Simulation summary

MoTe2, 2D form, bilayer, 0° twist, Te at the hollow site by PBE → calculated lowest direct band-gap energy E_dir 1.058 eV
CdCl2, sheet by HSE06 → calculated lowest direct band-gap energy E_dir 5.386 eV
InSe, sheet, two layers, turned 180°, Se over Se by HSE06 → calculated lowest direct band-gap energy E_dir 2.008 eV
ordered In0.5Ga0.5S, 2D form, bilayer, 180° twist, S on top of S by HSE06+D3(BJ) → calculated lowest direct band-gap energy E_dir 2.513 eV
WTe2, sheet, two layers, parallel, Te over a hollow by PBEsol → calculated lowest direct band-gap energy E_dir 1.048 eV